Simulation summary

half-monolayer Cl adsorbed in the fourfold hollows of Cu(100) (c(2×2) overlayer), reaction MoO2Cl2 → MoOCl2* + O*, lateral cell area: 1.01 nm² | r2SCAN+rVV10 | q_Bader of the reacting Cu atom at the transition state 0.34 e | q_Bader of the reacting Cl atom at the transition state -0.58 e | q_Bader of the reacting Mo atom at the transition state 2.17 e | q_Bader of the reacting O atom at the transition state -1.11 e